Calculated properties

formula & symmetry & theory & mean distance from Ge to its 10 nearest neighbours [Å] & mean distance from Sn to its 10 nearest neighbours [Å] \\
\hline
V3SnGe5 & C2 & r2SCAN & 2.738 & 2.778 \\